First-principles data

A Zr atom (bonded to 6 O at 2.06 to 2.22 Å; 2.2 Å from the defect's centre; 1.4 Å into the orthorhombic Hf0.5Zr0.5O2 from the interface) at an O vacancy (charge 0; at the interface) in a stack of o-phase Hf₀.₅Zr₀.₅O₂(100) on an amorphous Al₂O₃ layer was studied in HSE06 ΔSCF (remark: atoms' shifts narrowly missed their lab check; one small model of the interface; the alloy is an ordered stand-in), where its core-level Zr 3d binding-energy shift (relative to the mean line inside the orthorhombic Hf0.5Zr0.5O2 without the defect) equals -1.11 eV.
Within HSE06, Re_Zn in MgZn₃Se₄ (P-43m) (chemically ordered alloy) is found to have a zero phonon line (electron capture at charge +2) of 1.92 eV, a relaxation energy (electron capture at charge +2) of 0.25 eV, a mean phonon energy (electron capture at charge +2) of 28 meV, a lower bound on the Huang Rhys factor (electron capture at charge +2) of 9.2, a classical barrier to nonradiative capture (electron capture at charge +2) of 2.74 eV and an emission peak if radiative (electron capture at charge +2) of 1.67 eV.
An ordered monolayer of the carboxylic acid C12H24O2 (R-COOH → RCOO* + H*, R = undecyl, H* on a surface anion) on bare monoclinic ZrO2(-111) (4.51 molecules per nm², 2 per cell) was studied in optB88-vdW on rev-vdW-DF2 geometries (remark: this kind of calculation missed its lab check; such changes were mostly too negative), where its change in work function on coating (the step in the vacuum level, with no band bending) equals -1.24 eV.
An O atom (bonded to 2 In and 2 Zn; 3.59 Å from the defect) at an O vacancy holding one H (charge +1; as H on metal; the missing O was bonded to 3 In and 1 Zn; nearest metals In at 1.8 Å, Zn at 2.0 Å, In at 2.2 Å, Ga at 3.5 Å and Zn at 3.7 Å) in amorphous oxide with a metal composition of In:Ga:Zn = 2:1:2 was studied in LAK on r²SCAN geometries (remark: such values missed their lab check; a learned potential made the glass; includes a lasting rearrangement of the glass), where its quadrupole coupling C_Q of ¹⁷O equals 2.08 MHz.